With r²SCAN+rVV10, we obtain for a (111) slab in vacuum with 5 cation layers cleaved from bulk cubic HfO2 (space group P-43m) (at +3% biaxial strain, bare, held to its symmetry) (remark: not checked against measurements; keeps its phase only while its symmetry is held) a mean bond length in cation layer 1 (counted from the polarization's positive face) of 2.172 Å, a mean bond length in cation layer 2 (counted from the polarization's positive face) of 2.164 Å, a mean bond length in cation layer 3 (counted from the polarization's positive face) of 2.170 Å, a mean bond length in cation layer 4 (counted from the polarization's positive face) of 2.167 Å and a mean bond length in cation layer 5 (counted from the polarization's positive face) of 2.169 Å.
With transition-state theory on ωB97M-V//PBE0-D3(BJ), we obtain for the gas-phase reaction Zn(OEt)2 + NH3 → Zn(NH2)(OEt) + EtOH (remark: not checked against measurements; the saddle lies below the separated products; the reactants first form a complex; the barrier from the reactants' complex may be much higher) a log10 of the rate per molecule in s⁻¹ under 100 Pa of the co-reactant (200 °C) of 2.6, a log10 of the rate per molecule in s⁻¹ under 100 Pa of the co-reactant (300 °C) of 2.6 and a log10 of the rate per molecule in s⁻¹ under 100 Pa of the co-reactant (400 °C) of 2.6.
Calculations on an O atom (bonded to Ru, and to Si of the surface; one of 3 alike) of intact adsorbed RuO4 on bare NiSi(010), in the setting Pnma, whose b is the shortest axis (coverage 0.89 per nm²) with RPBE ΔSCF on r²SCAN+rVV10 geometries (remark: not checked against measurements; the thin slab distorts; the surface is metastable, as it has a lower form; partly dissociated, with a bond stretched by over 18%; at best metastable, as a reacted form is lower) yield a core-level O 1s binding-energy shift (relative to O bonded to Ru in gaseous RuO4, after adding the adsorbate-free surface's work function) of -5.27 eV.
Calculations on adsorbed Mo(C2H4)Cl3 on Mo(110) with optB88-vdW//rev-vdW-DF2 (remark: the same calculation in rev-vdW-DF2 missed its lab check) yield a formation energy (against Mo(s), CH4(g), HCl(g) and H2(g)) of -3.89 eV.
Calculations on Cu2ScAl in Fm-3m with HSE06 (remark: not checked against measurements) yield a product ρλ of resistivity and mean free path (constant mean free path) of 13.4 ×10⁻¹⁶ Ω m².
Calculations on the reaction Si-O + NH3 → Si-NH2 + H-O of one molecule with one Si-O bond in a-SiO2 (for cleavage of one 1.63 Å bond selected for a low transition-state energy, where the attacked Si has 4 O neighbors and the departing O has 2 Si neighbors, with an Si–O–Si angle of 143°) with r²SCAN on r²SCAN+rVV10 geometries (remark: barely checked against measurements; a learned potential made the glass; probably about 0.2 eV too low, to judge by coupled cluster on molecules) yield a transition-state energy (relative to the free gas and the empty glass) of 0.60 eV.
Calculations on the reaction Cu(hfac)2* → Cu(hfac)* + hfac* on Al-terminated θ-CuAl2(001) precovered with 3.8 CH3 per nm² (1.83 nm² cell, hfac: hexafluoroacetylacetonate) with rev-vdW-DF2 (remark: this method missed its lab check on clean surfaces' barriers; the saddle has no imaginary mode on a rigid slab; the surface itself rearranges; the search may have missed a lower arrangement of the layer; it binds differently on the clean surface) yield an energy of the transition state less that on the clean surface, both relative to the gas of 0.25 eV.
Calculations on a Ti-on-Zr substitution (Ti(Zr)) in monoclinic zirconia (charge +1, spin 1/2, about C1 symmetry, nucleus: Ti with 7 O at 1.86 to 2.29 Å, part of the defect, 2.07 Å from the atom with the most spin) with HSE06 (remark: not checked against measurements; a lower, rearranged state exists) yield a quadrupole coupling eQVzz/h of ⁴⁷Ti of 15.9 MHz and a field-gradient asymmetry η of 0.20.